DFT results

[r2SCAN+rVV10] Rb4LiCl5 (space group P2/m): heat of formation = -2.21 eV per atom